Within DFT (r2SCAN), NaCrP2S6 (P2_1/c) is found to have a mean net atomic charge of Na from Bader analysis of 0.88 e, a mean net atomic charge of Cr from Bader analysis of 1.40 e, a mean net atomic charge of P from Bader analysis of 1.40 e and a mean net atomic charge of S from Bader analysis of -0.85 e.
Within DFT (r2SCAN), orthorhombic Mo2NiB2 is found to have a mean net atomic charge of Mo from Bader analysis of 0.84 e, a mean net atomic charge of Ni from Bader analysis of -0.28 e and a mean net atomic charge of B from Bader analysis of -0.70 e.
BiIrSe (P213) was studied in DFT (r2SCAN), where its mean net atomic charge of Bi from Bader analysis equals 0.71 e, its mean net atomic charge of Ir from Bader analysis equals -0.31 e and its mean net atomic charge of Se from Bader analysis equals -0.40 e.
Within DFT (r2SCAN), Li3Pd3Zn2 (R3m) is found to have a mean net atomic charge of Li from Bader analysis of 0.85 e, a mean net atomic charge of Pd from Bader analysis of -0.89 e and a mean net atomic charge of Zn from Bader analysis of 0.06 e.
Within r²SCAN+rVV10, 1T-TaSe2 (P-3m1) is found to have a mean net atomic charge of Ta from Bader analysis of 1.71 e and a mean net atomic charge of Se from Bader analysis of -0.86 e.
CaNiGeSi2 (I4mm) was studied in DFT (r2SCAN), where its mean net atomic charge of Ca from Bader analysis equals 1.39 e, its mean net atomic charge of Ni from Bader analysis equals -0.83 e, its mean net atomic charge of Ge from Bader analysis equals -0.64 e and its mean net atomic charge of Si from Bader analysis equals 0.05 e.
V2WP3 (Pmc2_1) was studied in DFT (r2SCAN), where its mean net atomic charge of V from Bader analysis equals 1.10 e, its mean net atomic charge of W from Bader analysis equals 0.91 e and its mean net atomic charge of P from Bader analysis equals -1.03 e.
Na2SrZn2O4 (C2/m) was studied in DFT (r2SCAN), where its mean net atomic charge of Na from Bader analysis equals 0.87 e, its mean net atomic charge of Sr from Bader analysis equals 1.54 e, its mean net atomic charge of Zn from Bader analysis equals 1.15 e and its mean net atomic charge of O from Bader analysis equals -1.39 e.
BaPtAuAs2 (P4/nmm) was studied in DFT (r2SCAN), where its mean net atomic charge of Ba from Bader analysis equals 1.34 e, its mean net atomic charge of Pt from Bader analysis equals -0.68 e, its mean net atomic charge of Au from Bader analysis equals -0.35 e and its mean net atomic charge of As from Bader analysis equals -0.15 e.
Within DFT (r2SCAN), ScZrPt4Ga2 (P-6m2) is found to have a mean net atomic charge of Sc from Bader analysis of 1.73 e, a mean net atomic charge of Zr from Bader analysis of 1.91 e, a mean net atomic charge of Pt from Bader analysis of -1.22 e and a mean net atomic charge of Ga from Bader analysis of 0.62 e.
Within DFT (r2SCAN), CaMgAg4In2 (R-3m) is found to have a mean net atomic charge of Ca from Bader analysis of 1.37 e, a mean net atomic charge of Mg from Bader analysis of 1.59 e, a mean net atomic charge of Ag from Bader analysis of -0.73 e and a mean net atomic charge of In from Bader analysis of -0.02 e.
Within DFT (r2SCAN), V6MnAl (Pm-3) is found to have a mean net atomic charge of V from Bader analysis of 0.24 e, a mean net atomic charge of Mn from Bader analysis of -1.04 e and a mean net atomic charge of Al from Bader analysis of -0.42 e.